When AlP (space group Cmc21) is calculated with PBEsol, the a-axis length is 3.864 Å, the b-axis lattice constant is 6.686 Å, the cell parameter along the c axis is 6.339 Å, the crystal density is 2.351 g cm⁻³, the average nearest-neighbor distance is 2.366 Å and the mean bond length at the P site for 4-fold coordination is 2.369 Å. Experiment gives AlP (zincblende, F-43m) a density of 2.42 g/cm³ (298 K).
When the (010) facet of W$_5$Mo (space group Cmmm, no. 65) (slab thickness = 6.7 Å) is calculated with PET-MAD-S 1.6 (machine-learned potential), the surface energy σ is 3.44 J m⁻².
When the (10$\bar{1}$0) facet of Ta$_2$NbP$_3$ (space group P$\bar{6}$2m, no. 189) (slab thickness = 4.9 Å) is calculated with PBEsol, the surface energy σ is 2.68 J m⁻².
When the neutral Al self-interstitial in dhcp Al (36-atom supercell) is calculated with WC, the electronic DOS in a window of about ±0.4 eV centered on the Fermi energy is 0.382 states/eV per atom.